Simulation summary

Nb_3/c-TaN(100) (clean surface, distorted cubic substrate), most stable structure located, not reacted with the substrate by RPBE (remark: the same calculation in r2SCAN+rVV10 missed its lab check; rests on an intact structure that is metastable against reacting with the surface; a soft, vacancy-free slab, unlike the real crystal) -> island binding energy per atom with respect to well-separated adatoms (> 0 if bound) 1.10 eV, detachment energy of one atom to an isolated adatom 1.51 eV, E_form per atom (vs. bulk metal) 1.56 eV, energy released per atom on forming the adsorbed cluster from free gas-phase atoms (positive if exothermic) 4.83 eV
cluster of 4 Au atoms on a MoTe2 monolayer, most stable structure located, not reacted with the substrate by rev-vdW-DF2 (remark: the same calculation in r2SCAN+rVV10 missed its lab check) -> island binding energy per atom with respect to well-separated adatoms (> 0 if bound) 0.91 eV, detachment energy of one atom to an isolated adatom 1.53 eV, E_form per atom (vs. bulk metal) 1.19 eV, energy released per atom on forming the adsorbed cluster from free gas-phase atoms (positive if exothermic) 2.18 eV, fragmentation energy into adsorbed clusters of 2 and 2 atoms 1.14 eV
supported Mg_3 cluster on Mo(110) with a half-monolayer (2×1) adlayer of O in 3-fold hollows, energetically lowest form found, including reactive binding to the surface by RPBE (remark: the same calculation in r2SCAN+rVV10 missed its lab check; it reacts with the surface, and a lower structure may well be missing) -> island binding energy per atom with respect to well-separated adatoms (> 0 if bound) 0.29 eV, E_form per atom (vs. bulk metal) -0.36 eV, energy released per atom on forming the adsorbed cluster from free gas-phase atoms (positive if exothermic) 1.69 eV
3-atom Fe cluster adsorbed on Si(111) whose top Si atoms each carry one CH3, most stable structure located, not reacted with the substrate by rev-vdW-DF2 (remark: the same calculation in r2SCAN+rVV10 missed its lab check; may include a change of the surface itself; an atom lies within the surface; the lowest form lies wholly beneath the top layer; the flat form isn't level) -> island binding energy per atom with respect to well-separated adatoms (> 0 if bound) 0.26 eV, detachment energy of one atom to an isolated adatom 0.54 eV
Mn_6 on the α-cristobalite SiO2(101) surface, surface F concentration 4.9 nm⁻², most stable structure located, not reacted with the substrate by rev-vdW-DF2 (remark: the same calculation in r2SCAN+rVV10 missed its lab check; rests on an intact structure that is metastable against reacting with the surface; its magnetic state differs between methods) -> island binding energy per atom with respect to well-separated adatoms (> 0 if bound) 1.54 eV, detachment energy of one atom to an isolated adatom 2.34 eV, energy released per atom on forming the adsorbed cluster from free gas-phase atoms (positive if exothermic) 1.68 eV, fragmentation energy into adsorbed clusters of 4 and 2 atoms 4.06 eV, fragmentation energy into adsorbed clusters of 3 and 3 atoms 3.81 eV
Pt_2 cluster on the clean TiC(100) surface, most stable structure located, not reacted with the substrate by RPBE (remark: the same calculation in r2SCAN+rVV10 missed its lab check) -> island binding energy per atom with respect to well-separated adatoms (> 0 if bound) 0.22 eV, detachment energy of one atom to an isolated adatom 0.43 eV, E_form per atom (vs. bulk metal) 0.68 eV, energy released per atom on forming the adsorbed cluster from free gas-phase atoms (positive if exothermic) 4.15 eV
Fe_5 cluster on the clean GaAs(110) surface, most stable structure located, not reacted with the substrate by rev-vdW-DF2 (remark: the same calculation in r2SCAN+rVV10 missed its lab check; a larger cell may hold a lower, longer shape; rests on an intact structure that is metastable against reacting with the surface; the heaped form may be barely stable, or a saddle) -> island binding energy per atom with respect to well-separated adatoms (> 0 if bound) 0.59 eV, E_form per atom (vs. bulk metal) 1.55 eV, energy released per atom on forming the adsorbed cluster from free gas-phase atoms (positive if exothermic) 3.48 eV, fragmentation energy into adsorbed clusters of 3 and 2 atoms 0.78 eV
a 4-atom Sn cluster on TiN(111), with a full layer of F in the places of the next N, lowest form found, unreacted with the surface by r²SCAN+rVV10 (remark: this method missed its lab check; rests on an intact structure that is metastable against reacting with the surface; an idealized termination) -> island binding energy per atom with respect to well-separated adatoms (> 0 if bound) 2.04 eV, detachment energy of one atom to an isolated adatom 3.29 eV